Crystal	Symmetry	System	Theory	Remark	Energy of substitution [eV]
cubic perovskite NiKF3	-	Sr-on-K substitution, 1 in 6	PBEsol	-	-1.92
Ga2PAs	P3m1	In substituting for Ga (site 1 of 6), 1 in 18	PBE+D3	doubtful: it includes the strain energy of another functional's geometry	0.47
SnGeSiN4	Cc	In-on-Sn substitution, 1 in 4	PBE	doubtful: it includes the strain energy of another functional's geometry	1.32
Al4Ga4P3As5	Pm	S-on-P substitution (next to 2 Al and 2 Ga), 1 in 6	r2SCAN	doubtful: it includes the strain energy of another functional's geometry	0.45